First-principles data

Task: estimate the DFT-PBE result for WRuO4 in Cmmm, #65.
Answer: incompressibility 252 GPa

Task: estimate the r2SCAN+rVV10 result for a sheet of r-boron nitride (3 layers) (remark: doubtful).
Answer: electron affinity χ 1.03 eV
Measurements on BN (cubic, F-43m) find an electron affinity of -0.3 eV.

Q: What does DFT-r2SCAN give for the CaZn2Sb2(10-11) surface in P-3m1, #164 (10.4 Å film) (remark: doubtful: it includes the strain energy of another functional's geometry)?
A: The surface formation energy is 0.35 J m⁻².

Q: What does DFT-PBE give for the (010) surface of FeTi2S2Se2 in C2/m (8.4 Å film) (remark: doubtful)?
A: The D(E_F) is 0.734 states/eV per atom.